Computed values

Within r2SCAN meta-GGA, a Zn atom (bonded to 4 O at 1.92 to 2.00 Å) in In-Ga-Zn oxide (amorphous, 1:3:2 metal atomic ratio) (defect-free, quenched sample 3) (remark: such values missed their lab check; a learned potential made the glass) is found to have a ⁶⁷Zn quadrupole coupling C_Q (eQV_zz/h) of 19.4 MHz and a quadrupolar asymmetry parameter ηQ of 0.56.

wurtzite-structure GaN with 20.8% of its cation sites occupied by B (stress-free, one quasi-random Ga38B10N48 cell) was studied in DFT-LDA (remark: not checked against measurements), where its √(C33^D/ρ) equals 7.93 km/s.